Simulation summary

SOGGA11 gives substitutional mercury on the zinc site (HgZn) in Zr3RuZn2 (P-3m1) (substitution level 1/12) (remark: doubtful: it includes the strain energy of another functional's geometry) a substitution energy of 0.1 eV.
HSE06 hybrid DFT gives substitutional chlorine on the sulfur site (ClS) (3-fold site) in marrite (AgPbAsS3) (substitution level 1/12) (remark: doubtful: it includes the strain energy of another functional's geometry) a substitution energy of -0.1 eV.
PET-OMAD-S (machine-learned potential) gives substitutional zirconium on the lanthanum site (ZrLa) in LaCoIn5 (P4/mmm) (substitution level 1/4) a substitution energy of 0.9 eV.
r²SCAN+D4 predicts that substitutional nitrogen on the oxygen site (NO) in CaLa2O4 (Fd-3m) (substitution level 1/32) has a substitution energy of 5.8 eV.
HSE06 hybrid DFT gives Hf substituting for Zr in ZrPt6Sn (P4/mmm) (1 in 4) a substitution energy of -0.1 eV.
PET-OMat-S (machine-learned potential) predicts that substitutional manganese on the palladium site (MnPd) in PdTe5 (P2/m) (substitution level 1/4) has a substitution energy of 0.6 eV.
r2SCAN meta-GGA gives Cd substituting for In in Ba3In2P4 (C2/c) (1 in 8) a substitution energy of 1.1 eV.
PET-OMAD-S (machine-learned potential) gives substitutional gold on the cadmium site (AuCd) (site 1 of 2) in CdHg2Te3 (Pm) (substitution level 1/4) a substitution energy of 1.1 eV.